First-principles data

Formula & Symmetry & Case & Theory & Remark & Result \\
\hline
stannite Cu$_2$HgGeS$_4$ & I$\bar{4}$2m, tetragonal & vanadium-on-Hg substitution, site fraction 1/5 & MACE-MPA-0 (machine-learned potential) & - & substitution energy -0.87 eV \\
MgSc6Ir5 & Immm & (001) surface, 20.6 Å film & PBEsol & - & surface energy 1.89 J/m² \\
SnGe$_9$Si$_2$ & Cm, monoclinic & neutral Sn on the Si site (Sn$_\text{Si}$) (site 2 of 2), supercell size: 36 atoms & r2SCAN0 & - & theoretical widest gap near the Fermi level 1.095 eV; theoretical gap between filled and empty levels 1.095 eV \\
Ta$_2$WGe$_3$Si$_3$ & C2, monoclinic & (001) facet, 6.6 Å slab & r2SCAN+D3(BJ) & - & surface energy 2.43 J/m² \\
manganese zinc chromium sulfide (MnZnCr$_4$S$_8$) & I$\bar{4}$m2, tetragonal & - & r2SCAN-L & - & theoretical widest gap near the Fermi level 0.747 eV; theoretical gap between filled and empty levels 0.747 eV \\
beryllium zinc sulfide (BeZn$_2$S$_3$) & Imm2, orthorhombic & (010) facet, 21.9 Å slab & LDA & doubtful: it includes the strain energy of another functional's geometry & surface energy 0.68 J/m² \\
GeSi$_2$ & P$\bar{3}$m1, trigonal & Sb-on-Ge substitution (Sb$_\text{Ge}$) (next to 4 Ge), site fraction 1/16 & r2SCAN & doubtful & substitution energy 1.05 eV \\
copper platinum cobalt oxide (CuPt$_3$Co$_4$O$_8$) & R$\bar{3}$m, rhombohedral & - & PBEsol+DMFT & - & largest lasting moment of a d shell in the paramagnet 0.003 μB; largest instantaneous moment of a d shell 1.048 μB; mass enhancement of the quasiparticles 1.020 \\
Nb3CN2 & P-62m & (10-10) surface, 13.3 Å film & r2SCAN & - & density of states within about 0.2 eV of the Fermi level 0.524 states/eV per atom \\
TaPt$_4$ intermetallic & I4/m, tetragonal & (101) facet, 13.3 Å slab & HSE06 & doubtful: it includes the strain energy of another functional's geometry & surface energy 2.27 J/m² \\
Rh$_2$Co$_3$Ni intermetallic & P3m1, trigonal & (11$\bar{2}$0) facet, 6.4 Å slab & r2SCAN & - & density of states within about 0.2 eV of the Fermi level 0.944 states/eV per atom; spin polarisation near the Fermi level -34.32 %; largest spin moment on one atom 2.173 μB \\
TaNbRh$_6$Co$_6$Al$_2$ & Imm2, orthorhombic & - & r2SCAN & - & mean distance from Nb to its 12 nearest neighbours 2.644 Å \\
rubidium titanium selenide (RbTiSe$_2$) & - & slab model of the (001) surface, roughly 8 angstroms thick, using the ordered phase's crystallographic axes, outermost selenium atoms replaced by sulfur & LDA & - & electron affinity 3.74 eV \\
Ga$_2$AlB$_5$N$_8$ & R3m, rhombohedral & - & PBEsol & - & mean electronic relative permittivity 5.178; long-wavelength refractive index (mean over directions) 2.276 \\
yttrium iridium germanide (Y$_4$Ir$_7$Ge$_6$) & Im$\bar{3}$m, cubic & neutral Ir monovacancy (V$_\text{Ir}$) (4-fold site), 34-atom cell, chemical potentials of the pure elements & PET-MAD-S 1.6 (machine-learned potential) & - & defect formation energy 1.72 eV \\
Zr2O2TeS & Cm & - & HSE06+D3(BJ) & - & theoretical band gap 0.74 eV \\
Ba2Pt4Ga3Sn & P-4m2 & neutral He interstitial, 30-atom cell & PBEsol & - & density of states within about 0.4 eV of the Fermi level 0.475 states/eV per atom \\
6R-TaSe2 & R3m & Cr substituting for Ta (site 1 of 2), 1 in 8 & rVV10 & - & spin polarisation near the Fermi level -3.67 %; net spin moment of the cell 2.61 μB; largest spin moment on one atom 2.566 μB \\
Ru$_3$Sn$_7$ intermetallic & Im$\bar{3}$m, cubic & Cd-on-Sn substitution (Cd$_\text{Sn}$) (4-fold site), site fraction 1/28 & r2SCAN & - & lattice constant a 9.405 Å; mean distance from the doped site to its 4 nearest neighbours 2.820 Å; change in volume per atom -0.001 % \\
Ni2CuAl2 & P3m1 & - & vdW-DF2 & - & theoretical band gap 0.00 eV \\
UOS & P4/nmm & (100) surface, 9.4 Å film & PBEsol & - & surface energy 1.03 J/m² \\
MoCuAl$_{10}$ intermetallic & P$\bar{1}$, triclinic & - & LDA & - & density of states within about 0.4 eV of the Fermi level 0.491 states/eV per atom \\
Cu$_6$Pd$_2$Sn$_3$ intermetallic & C2/m, monoclinic & - & PBEsol & - & energy of formation -0.13 eV per atom \\
Ca$_2$Al$_2$O$_5$ (C2A) & Ima2, orthorhombic & Co-on-Ca substitution (Co$_\text{Ca}$), site fraction 1/8 & TASK & doubtful & theoretical widest gap near the Fermi level 1.923 eV \\
PdSnS4 & P2/m & sheet, 2 layers & r2SCAN & - & electron affinity 5.51 eV \\
HgZn3S3Se & R3m & - & HSE06 & - & lattice constant a 3.965 Å; lattice constant c 78.18 Å \\
HfTi2Te6 & P-31m & sheet, 2 layers & r2SCAN+D3(BJ) & doubtful & work function 4.93 eV \\
Sn4PtS5Se5 & Cm & sheet, 1 layer & optB88-vdW & doubtful & ionization potential 6.12 eV \\
MnPdGa$_2$ intermetallic & P4/mmm, tetragonal & - & PET-OMat-S (machine-learned potential) & - & shear modulus (Hill average) 41.90 GPa; Young's modulus (Hill average) 113.2 GPa; elastic constant C11 191.6 GPa; elastic constant C12 62.81 GPa; elastic constant C13 119.2 GPa; elastic constant C33 159.3 GPa \\
BeCdSi$_2$P$_4$ & Ama2, orthorhombic & - & r2SCAN & - & density 3.253 g/cm³; mean distance to the nearest neighbour 2.224 Å; lattice constant a 7.464 Å; lattice constant b 7.626 Å; lattice constant c 10.81 Å; mean distance from Cd to its 4 nearest neighbours 2.447 Å \\
barium bismuth tantalum oxide (Ba$_2$BiTaO$_6$) & C2/m, monoclinic & Ge-on-Ta substitution (Ge$_\text{Ta}$), site fraction 1/4 & N12 & doubtful: it includes the strain energy of another functional's geometry & substitution energy 5.73 eV \\
cobalt nickel copper silicide (CoNiCuSi) & F$\bar{4}$3m, cubic & Mn-on-Co substitution (Mn$_\text{Co}$), site fraction 1/8 & HISS & - & density of states within about 0.4 eV of the Fermi level 0.254 states/eV per atom; spin polarisation near the Fermi level -8.77 % \\